Computed values

Task: estimate the r2SCAN-D4/SMD//B3LYP-D4 with no outer waters result for the reaction [Ti(H₂O)₆]³⁺ + C₃H₂O₄²⁻ ⇌ [Ti(C₃H₂O₄)(H₂O)₄]⁺ + 2 H₂O in aqueous solution (ligand, in any protonation state: malonate) (remark: the same calculation in ωB97M-V/SMD missed its lab check; the method's mean absolute error on like measurements is 10.1 log units).
Answer: log10 of the binding constant at 25 °C 26.4